Compound, Space group, Case, Theory, Remark, Result
trigonal Mn2Co3Sn, P-3m1, -, MACE-MPA-0 (machine-learned potential), without LO-TO splitting, maximum zone-center phonon frequency (no LO-TO splitting) 254 cm⁻¹
Ta4MoRuC2N4, Cm, +1.5% biaxial strain in the (001) plane, MACE-MPA-0 (machine-learned potential), doubtful: it relaxed to a cell whose proportions differ from the given one's by over 8%, strain energy Es 3.254 meV atom⁻¹; avg. in-plane stress (+ = tension) 3.031 GPa
rhombohedral In7NP3As3, R3m, -, SevenNet-0 (machine-learned potential), -, formation energy -0.1 eV per atom
hexagonal niobium monosulfide (NbS), P-6m2, "biaxial ε∥ = +0.75%, (0001) plane", PBEsol, -, computed bandgap energy 0.0 eV
HP-clinoenstatite magnesium metasilicate, -, -, r2SCAN+rVV10, doubtful, hole effective mass mh* harmonically averaged over directions 2.609 m₀
trigonal RuGe4, P3121, -, HSE06, -, cell volume per atom 17 Å3/atom
orthorhombic manganese aluminum (MnAl), Imma, non-spin-polarized, r2SCAN, -, electronic density of states near the Fermi level (within about 0.4 eV) 1.194 states/eV per atom
Pb4Sn2S3Te3, P3m1, -, r2SCAN, -, cell volume per atom 30 Å3/atom